Simulation summary

Task: estimate the SevenNet-0 (machine-learned potential) result for ordered HgS0.5Se0.5 (P-4m2) (using the Cd2SSe cell parameters).
Answer: elastic modulus C44 5.72 GPa, Poisson's ratio ν_H in the Hill approximation 0.435, aggregate compressional wave velocity V_P 2.837 km/s, speed of sound (shear waves, polycrystal) 0.963 km/s and Debye temperature derived from elastic moduli 107.3 K

Task: estimate the GGA-PBEsol result for BaCuP (P63/mmc).
Answer: enthalpy of formation -0.8 eV per atom

Q: What does GGA-PBEsol give for In4Sb3I3 (P2/m) (-0.75% biaxial strain in the (001) plane)?
A: The a-axis length is 7.232 Å, the b is 4.600 Å, the c-axis lattice parameter is 9.850 Å, the theoretical density is 6.107 g/cm³, the average nearest-neighbor distance is 2.909 Å and the minimum distance from I to its nearest neighbors is 2.900 Å.

Task: estimate the HSE06@PBE result for dolomite CaMgC2O6 (R-3) (under biaxial strain of -2.4% in the (0001) plane).
Answer: calculated energy band gap 7.2 eV

Q: What does SevenNet-0 (machine-learned potential) give for TiZrCN (R3m)?
A: The volume is 11 A^3/atom.

Q: What does PET-OMat-S (machine-learned potential) give for KLi6Sc (R-3m)?
A: The elastic modulus C44 is 7.04 GPa, the Poisson's ratio ν_H in the Hill approximation is 0.308, the aggregate compressional wave velocity V_P is 4.061 km/s, the speed of sound (shear waves, polycrystal) is 2.139 km/s and the Debye temperature derived from elastic moduli is 235.4 K.

Q: What does GGA-PBEsol give for MnCoAs4 (P2/m)?
A: The calculated energy band gap is 0.0 eV.

Q: What does PET-OMat-S (machine-learned potential) give for SnGe2Si3N8 (Pm)?
A: The B_0 is 150 GPa.

Q: What does GGA-PBE give for Sc4Rh3Pd6Ni3 (P-6m2)?
A: The volume is 15 A^3/atom.

Q: What does PBE+U give for KSrMnO3 (Cmce)?
A: The largest atomic spin magnetic moment is 3.890 Bohr magnetons.

Q: What does DFT-LDA give for Co2PI (R-3m) (on the lattice of Fe2PI)?
A: The DOS within ~0.2 eV of E_F is 0.711 states/eV per atom and the average band velocity magnitude at E_F is 2.482 10⁵ m/s.

Task: estimate the GGA-PBE result for ordered GaSb0.5As0.5 (P3m1) (P3m1-ordered, unlike-pair fraction 50%) (remark: doubtful: it includes the strain energy of another functional's geometry).
Answer: relative energy vs. the P3m1 ordering with 25% heteroatomic pairs 2.317 meV/atom

Task: estimate the r²SCAN+rVV10 result for Na2BiNbO6 (R3) (using the Na2TaNbO6 cell parameters).
Answer: electron band mass 0.50 m₀

Q: What does GGA-PBEsol give for IrPt2Ni5Si8 (Pm)?
A: The a-axis length is 7.793 Å, the b is 3.410 Å, the c-axis lattice parameter is 7.795 Å, the theoretical density is 8.856 g/cm³, the average nearest-neighbor distance is 2.301 Å and the ∠(a, c) of the conventional cell is 95.03 degrees.

Task: estimate the GGA-PBE result for CdMgSTe (R3m) (under biaxial strain of +3% in the (10-10) plane).
Answer: a-axis length 4.296 Å, c-axis lattice parameter 22.21 Å, theoretical density 4.049 g/cm³, average nearest-neighbor distance 2.639 Å, minimum distance from S to its nearest neighbors 2.567 Å and maximum first-shell bond length around sulfur 2.617 Å

Q: What does GGA-PBEsol give for ScInO2Se (P2/m) (pressure: 15 GPa)?
A: The maximum first-shell bond length around scandium is 1.952 Å and the relative volume variation is -12.58 %.